First-principles data

According to r2SCAN, Mg2Cr3SbS8 (R-3m) has a density of 3.44 g/cm³, an energy above competing phases of 62 meV/atom and a cohesive energy of 3.91 eV/atom. According to r2SCAN, Zr2V3Ni (P63/mmc) has a bulk modulus of 136 GPa. According to the study of adsorption in HSE06+D4 (starting from r2SCAN's structures), the (101) face of strontium zirconium trioxide (SrZrO$_{3}$) (Pnma) (slab: large) (remark: at this coverage) has an adsorption energy of H by HSE06+D4 of 0.36 eV. According to G0W0 from r2SCAN, F5 Li1 Si1 (P$\bar{1}$) has a computed least direct gap by G0W0 with spin-orbit coupling of 13.61 eV and a computed excess of the least direct gap over the band gap by G0W0 with spin-orbit coupling of 0.00 eV. At the the study of doping limits (r2SCAN+rVV10, against HSE06's band edges) level, Br6 Pb4 Te1 (Cm) shows a p-type doping limit above the valence-band top of 1.30 eV and a n-type doping limit below the conduction-band bottom of 0.77 eV. At the HSE06 with spin-orbit coupling where it matters, over all directions level, Mo1 N4 Zn3 (Pmn2$_{1}$) shows a mean electron mass of 2.03 electron masses. At the r2SCAN+rVV10 level, the (130) surface of Y4TlS2 (Cmcm) shows a work function of 3.23 eV. According to HSE06, P1 Sb1 Sn1 Zn1 (Cc) has a computed least direct gap of 0.93 eV and a computed band gap with spin-orbit coupling of 0.85 eV. At the r2SCAN level, La2ZnIrO6 (P21/c) shows a shear modulus of 50 GPa and a Young's modulus of 136 GPa. At the r2SCAN level, the (131) surface of Ba2PaP3 (C2/m) shows a surface energy of 0.51 J/m². According to r2SCAN, Sc2GeTe4 (C2/m) has a computed band gap of 0.51 eV. At the r2SCAN+rVV10 level, Ag1 Se4 Sn3 (Cmmm) shows an elongation of the equilibrium shape of 1.01, a flatness of the equilibrium shape of 1, a share of the equilibrium shape on its main form of face of 29 %, a mean surface energy of the equilibrium shape of 0.426 J/m², a formation energy of a 5 nm particle of -0.298 eV per atom and a sphericity of the equilibrium shape of 0.95. At the r2SCAN level, the (100) face of Al12 Sr1 (I4/mmm) shows a surface energy of 0.87 J/m². According to r2SCAN, As3 Ni3 Zr2 (Pnma) has a density of 7.88 g/cm³, an energy above competing phases of -34 meV/atom, a cohesive energy of 5.10 eV/atom and a states at Fermi level of 0.51 per eV per atom. At the the study of doping limits (r2SCAN+rVV10, against HSE06's band edges) level, KSbTe2 (R-3m) shows a n-type doping limit below the conduction-band bottom of 0.27 eV and a p-type doping limit above the valence-band top of 0.26 eV. According to a search for surface states (r2SCAN), O7 Sc2 Ti2 (C2/m) (remark: may differ on a face or cut of like energy) has a computed reach of empty surface states into the gap of 0.02 eV, a computed reach of filled surface states into the gap of 0.18 eV and a computed part of the gap that surface states fill of 0.20 eV. At the r2SCANh level, Al7 Lu1 O44 Te16 (P1) shows a computed band gap with spin-orbit coupling of 4.05 eV, a density of 5.16 g/cm³ and an energy above competing phases of 19 meV/atom. At the LDA level, Y4ZrN5 (I4/m) shows a net moment of 0.00 μB per atom. At the r2SCAN level, Ba1 Ge1 O9 Si2 Ti1 (Ama2) shows a shear modulus of 56 GPa and a Young's modulus of 144 GPa. According to r2SCAN, Ga2 Ge1 O5 (P$\bar{1}$) has a volume of 10.6 Å³ per atom. According to evGW0, germanium (Ge) has a computed band gap of 0.84 eV. At the r2SCAN level, the (11$\bar{2}$2) face of Hf1 Nd1 O6 Sb1 (P312) shows a surface energy of 1.18 J/m². At the r2SCAN+rVV10 level, Ag2 Ge1 S2 Se1 (Imm2) shows a density of 5.16 g/cm³, an energy above competing phases of 26 meV/atom and a cohesive energy of 3.46 eV/atom. At the r2SCAN level, the (221) face of Mn3 Zn5 (Cmmm) (remark: on the first side of (221), next to Mn) shows a barrier to splitting adsorbed H2O in r2SCAN of 0.88 eV, a barrier to splitting gaseous H2O in r2SCAN of 0.42 eV, an energy of H2O's fragments side by side in r2SCAN of -1.36 eV and a transition-state energy for splitting H2O in r2SCAN of 0.419 eV. At the r2SCAN+rVV10 level, the (001) face of La4 N3 (C2/m) shows a surface energy of 0.75 J/m². At the HSE06 level, Li8LaMg48Sc7O64 (I4/mmm) shows a computed band gap of 6.20 eV. According to r2SCAN, against HSE06's band edges, interstitial H in Ag2S (Cmcm) has a defect's donor level, below the conduction-band bottom of 0.56 eV, a defect's deepest level, from the nearer band edge of 0.56 eV, a defect's acceptor level, above the valence-band top of 1.53 eV and a formation energy of interstitial H⁺ at the valence-band top of 0.43 eV. According to r2SCAN, the (10$\bar{1}$0) face of B1 Nb5 Si3 (P6$_{3}$/mcm) has an adsorption energy of whole H2O in r2SCAN of -0.85 eV. According to the study of a defect (r2SCAN+rVV10, against HSE06's band edges), Cu on Mg's site in BaMgBiF (P4/nmm) has a defect's formation energy in mid-gap, under the growth that favours it of 0.60 eV. According to r2SCAN, C$_{4}$H$_{4}$N$_{8}$ (P2$_{1}$/c) has a density of 1.56 g/cm³, an energy above competing phases of 279 meV/atom and a cohesive energy of 4.73 eV/atom. According to r2SCAN, Al16 O40 Tc1 Ti7 (Fmm2) has a computed band gap of 1.62 eV. According to r2SCAN, O30 Ti19 (P1) has a computed band gap of 0.00 eV.